First-principles data

rhombohedral AlSiSe3 (R-3, rhombohedral) by DFT-HSE06 -> calculated least direct gap 3.06 eV
monoclinic AuGeAs2Te5 (P2/m, monoclinic) by DFT-HSE06 -> calculated least direct gap 0.66 eV
orthorhombic lanthanum metaphosphate (C222_1, orthorhombic) by DFT-HSE06 -> calculated least direct gap 7.51 eV
InGeSbO6 (P312) by DFT-HSE06 -> calculated least direct gap 3.65 eV